Calculated properties

tetragonal NiTc [P4/mmm, no. 123] was studied in DFT-PBEsol (remark: doubtful: the cell and its end members may not have kept one structure), where its ΔE_mix vs. Fm-3m Tc and Fm-3m Ni equals -9.318 meV/atom.